First-principles data

At the r2SCAN level, VCuBi₂O₇ (space group #2) shows a me* at 22° from the (100) plane normal of 1.0 m_e and an electron effective mass me* (13° off the b-axis) of 2.1 m_e. At the r²SCAN+U level, KCe2Br8 (space group P-1) shows a ΔEf of -1.96 eV/atom. At the r²SCAN+rVV10 level, hexagonal sodium antimonide shows a conduction-band effective mass parallel to the ab plane of 0.13 m_e and a c-axis electron effective mass of 0.12 m_e. At the r2SCAN level, Ga₄Au₂Pd (space group #12) shows a bare Drude plasma energy of 5.85 eV, a lowest principal unscreened plasma frequency of 4.88 eV, a lowest-energy plasmon of 12.41 eV, a plasmonic FOM (−Re ε/Im ε) at 633 nm of 0.46, an αs (opaque sample) of 31 % and a visible light transmittance of a 10 nm film of 20 %.